clean (111) surface of copper, surface Cu atom (bonded to 9 Cu, and to O of the adsorbate; 0.1 Å above the adsorbate-free surface's top heavy atom) beside intact adsorbed iPrOH, coverage 1.14 per nm²; r2SCAN ΔSCF on r2SCAN+rVV10 geometries; Cu 2p3/2 core-level binding energy relative to EF (calibrated against one experimental peak) 932.42 eV; Cu 2p3/2 core-level shift with respect to the substrate line -0.38 eV; initial-state part of BE(Cu 2p3/2) − BE(substrate Cu 2p3/2) -0.38 eV; final-state contribution to the Cu 2p3/2 core-level shift relative to the substrate peak 0.00 eV